Computed values

ZnInPTe (space group R3m, No. 160) by r2SCAN -> C13 31.43 GPa, C33 111.4 GPa, C44 23.86 GPa, Hill-averaged Poisson ratio 0.287, longitudinal sound speed in the polycrystalline material 4.322 km s⁻¹, polycrystalline shear wave velocity 2.362 km s⁻¹
TiMo3 (space group Fm-3m, No. 225) by vdW-DF3-opt2 -> B_0 229 GPa
β1-Cu3Al (space group Fm-3m), +1.5% biaxial strain in the (110) plane by SevenNet-0 (machine-learned potential) -> volume 12.6 Å³ per atom
LaEuAg2Cu2Ge4 (space group C222) by r2SCAN (remark: without LO-TO splitting) -> ω_max(Γ) 242 cm^-1
Mo5CoPd3Pt (space group Pmm2, No. 25), at the lattice parameters of Cu5CoPd3Pt by PBEsol -> magnetic moment 0.02 μ_B/atom
UO3 (space group P212121, No. 19), shear strain of +1.8% between the [100] and [010] directions by r2SCAN (remark: doubtful: two programs disagree under PBEsol) -> average nearest-neighbor distance 1.934 Å, min. U–1NN distance 1.838 Å, largest U–ligand distance in the first coordination shell 1.867 Å
HfMnCoRh (space group F-43m, No. 216), +1% strain along the [001] axis, no transverse cell relaxation by MACE-MPA-0 (machine-learned potential) -> strain energy per atom 1.029 meV atom⁻¹, longitudinal stress in uniaxial tension (+) or compression (−) 2.184 GPa
HfMn2Ni9 (space group P4/mmm, No. 123) by PBEsol -> D(E) averaged from about 0.4 eV below to about 0.4 eV above E_F 0.958 states/eV per atom, spin polarization around the Fermi energy 18.38 %, maximum local spin moment 3.142 μB
YVO4 (space group I41/amd, No. 141), under biaxial strain of -1% in the (100) plane by SCAN -> CBM effective mass 1.14 m_e
Y4AlS3 (space group I4/mmm, No. 139) by WC (remark: doubtful: it includes the strain energy of another functional's geometry) -> enthalpy of formation -1.67 eV per atom
Ba4SnCl10 (space group I4/m) by PET-MAD-S 1.6 (machine-learned potential) -> volume 31.7 Å³ per atom
L12 PtNi3, FM spin arrangement by RPA@PBEsol (remark: doubtful: it includes the strain energy of another functional's geometry) -> enthalpy of formation -0.09 eV per atom